crystal & functional & remark & result \\
\hline
a-Al$_{0.5}$Sc$_{0.5}$O$_{1.29}$N$_{0.14}$/GaN & r2SCAN with hybrid band edges & a learned potential made the glass; this method failed a lab check: barrier for electrons & electron injection barrier 1.951 eV \\
TiGa$_3$/AlGaN$_2$ (000-1) interface & DFT-r2SCAN & - & interfacial energy 0.58 J/m² \\
monolayer PtSe$_2$ stacked on monolayer WSi$_2$N$_4$ & r2SCAN+rVV10 with HSE06 band edges & - & conduction band lineup (PtSe$_2$ measured from WSi$_2$N$_4$) -1.116 eV \\
In0.375Ga0.625As0.9375Sb0.0625/In0.5625Ga0.4375As on InP(110) & HSE06 with spin–orbit coupling & - & conduction band lineup (In$_{0.5625}$Ga$_{0.4375}$As measured from In$_{0.375}$Ga$_{0.625}$As$_{0.9375}$Sb$_{0.0625}$) -0.005 eV; valence band lineup (In$_{0.375}$Ga$_{0.625}$As$_{0.9375}$Sb$_{0.0625}$ measured from In$_{0.5625}$Ga$_{0.4375}$As) 0.092 eV; computed band gap of In$_{0.375}$Ga$_{0.625}$As$_{0.9375}$Sb$_{0.0625}$ 0.522 eV; computed band gap of In$_{0.5625}$Ga$_{0.4375}$As 0.608 eV \\
tetragonal ZnSiAs$_2$ (101) with a tetragonal Ba$_2$ZnN$_2$ (001) overlayer & r2SCAN+rVV10 with HSE06 band edges & - & valence band lineup (Ba$_2$ZnN$_2$ measured from ZnSiAs$_2$) -0.06 eV; conduction band lineup (Ba$_2$ZnN$_2$ measured from ZnSiAs$_2$) -0.57 eV \\
Sc$_5$Si$_3$/AlN (000-1) interface & r2SCAN with HSE06 band edges & this method failed its lab check & n-SBH 2.63 eV; p-SBH 2.98 eV \\
ZnSe$_{0.75}$Te$_{0.25}$/ZnS$_{0.125}$Se$_{0.875}$ heterojunction grown on ZnSe(110) & HSE06 with spin–orbit coupling & - & conduction band lineup (ZnS$_{0.125}$Se$_{0.875}$ measured from ZnSe$_{0.75}$Te$_{0.25}$) -0.145 eV; valence band lineup (ZnSe$_{0.75}$Te$_{0.25}$ measured from ZnS$_{0.125}$Se$_{0.875}$) 0.536 eV; computed band gap of ZnSe$_{0.75}$Te$_{0.25}$ 1.952 eV; computed band gap of ZnS$_{0.125}$Se$_{0.875}$ 2.343 eV \\
YIr$_2$/4H-SiC (0001) interface & r2SCAN with HSE06 band edges & this method failed its lab check & n-SBH 0.32 eV; p-SBH 2.82 eV \\